Calculations on an O atom (bonded to 1 Ga and 2 Zn; to 1 In, 1 Ga and 1 Zn without the defect; 3.29 Å from the defect) at interstitial H (charge -1; as a hydroxyl; nearest metals Zn at 2.4 Å, In at 2.5 Å, Zn at 2.7 Å, In at 2.9 Å and In at 3.0 Å) in amorphous In-Ga-Zn oxide (In:Ga:Zn = 2:1:2) with r2SCAN (remark: not checked against measurements; a learned potential made the glass; it may ionize in a larger cell; metals trap two of the electrons, and in HSE06 such forms are almost never as stable as charge +1; without the cell's charged background, about 0.2 eV higher per unit of positive charge; with the core hole its sign may differ) yield an initial-state oxygen 1s core-electron binding energy minus its mean value in the film without defects of -0.20 eV and an initial-state contribution to the O 1s binding energy shift, referenced to the same atom with no defect present of -0.33 eV.